## monoclinic ZrSiN2O in Cc, #9
r2SCAN results
mean distance from the Zr site to its 4 nearest neighbours: 2.078 Å